HSE06 gives the (110) surface of GaAgSr2 in P4/mmm (d_slab = 13.5 Å) a theoretical band gap of 0.00 eV. TASK gives neutral Vac_Ga (site 2 of 3) in Al3Ga3InP7 in R3m (periodic cell with 42 atoms) (remark: doubtful) a net spin moment of the cell of 1 μB. HSE06 gives Ti substituting for Al in Sr3Al2As4 in C2/c (1 in 8) a lattice constant a of 13.55 Å, a lattice constant b of 10.50 Å, a lattice constant c of 6.873 Å, a mean distance from the doped site to its 4 nearest neighbours of 2.532 Å and a change in volume per atom of 0.562 %. r2SCAN gives neutral Fe_Pt (next to 4 Fe and 8 Pt) in Ni4Pt5Fe4 in P-1 (relative to the pure elements, supercell of 26 atoms) a defect formation energy of 0.18 eV. LDA predicts that the (11-20) surface of GaIn4As3Sb2 in R3m (d_slab = 4.4 Å) (remark: doubtful: it includes the strain energy of another functional's geometry) has a surface energy of 0.45 J/m2. LDA predicts that the (101) surface of Rh2FeHf3 in P4/mmm (d_slab = 11.9 Å) (remark: doubtful: it includes the strain energy of another functional's geometry) has a surface energy of 2.67 J/m2. rVV10 predicts that a sheet of Cu2TiTe3 in P21/m (1 layer) has a work function of 4.48 eV. r²SCAN+rVV10 predicts that Mn_Zr in WC-type ZrTe (1/18 substitution) has a substitution energy of 2.09 eV. HSE06 gives PbN2S2 in P212121 a theoretical widest gap near the Fermi level of 1.744 eV and a theoretical gap between filled and empty levels of 1.744 eV. sX-LDA gives the (100) surface of RbNaS in P4/nmm (7.0 Å film) an electron affinity of 2.09 eV. HSE06 gives the (001) surface of K2ZnF4 in I4/mmm (13.0 Å film) a theoretical band gap of 6.35 eV. r²SCAN+SOC gives the (100) surface of InPd2Y2 in P4/mbm (d_slab = 15.3 Å) a surface energy of 1.41 J/m2. PET-MAD-S 1.6 (machine-learned potential) gives the (010) surface of MgTi4N5 in Immm (4.2 Å film) a surface energy of 1.45 J/m2. LDA predicts that a two-dimensional crystal of Sn3Ge2S2Se8 in Cm (1 ML) (remark: doubtful: it includes the strain energy of another functional's geometry) has an energy of formation of -0.21 eV/atom. PBEsol gives the (010) surface of TaGaBaO5 in C2/c (d_slab = 9.4 Å) an electron affinity of 3.97 eV. PBEsol gives RuSr2KO5 in Immm (remark: not the ground state) a volume of 14.8 Å³/atom. LDA predicts that Ga2ZnPt3Zr3 in Amm2 has a density of states within about 0.4 eV of the Fermi level of 0.480 states/eV per atom. PBEsol gives the (110) surface of SnPtGe in F-43m (6.6 Å film) a work function of 4.56 eV. PBEsol predicts that the (100) surface of Al6Ni3Co2Ru in P2/m (d_slab = 12.1 Å) has a net moment of 0.01 μB/atom. rev-vdW-DF2 predicts that La8P4Se3 in C2/m (remark: doubtful: it includes the strain energy of another functional's geometry) has an energy of formation of -1.70 eV/atom. r2SCAN predicts that the (111) surface of AuCu3-type Sn3Y in Pm-3m (d_slab = 8.0 Å) has a surface energy of 0.42 J/m2. MACE-MPA-0 (machine-learned potential) predicts that a neutral As vacancy (site 2 of 2) in Ga2Al2As3Sb in Cmm2 (32-atom cell, from the pure elements) has a defect formation energy of 2.75 eV. PBE0 gives Ga_Sb in Sb2Se2Te in R-3m (1/26 substitution) a theoretical widest gap near the Fermi level of 1.567 eV and a theoretical gap between filled and empty levels of 1.567 eV. r2SCAN gives a neutral Pt-on-Se antisite in La2PtSe in P63/mmc (32-atom cell) a density of states within about 0.4 eV of the Fermi level of 0.649 states/eV per atom.